Simulation summary

Compound & Symmetry & Case & Functional & Lattice constant a [Å] & Lattice constant b [Å] & Lattice constant c [Å] & Density [g/cm³] & Mean distance to the nearest neighbour [Å] & Shortest distance from O to its first shell of neighbours [Å] \\
\hline
GeSiO4 & P21 & +3% uniaxial strain along [100] & GGA-PBEsol & 5.149 & 5.036 & 7.027 & 3.002 & 1.665 & 1.620 \\